Compound; Space group; System; Method; Hole mass (harmonic mean over directions) [m_e]; Energy relative to the unstrained cell [meV/atom]; Shear stress [GPa]
SnGeN₂; Ima2, no. 46; under +1.2% shear between [001] and [100]; DFT-PBEsol; 0.582; 0.298; 0.587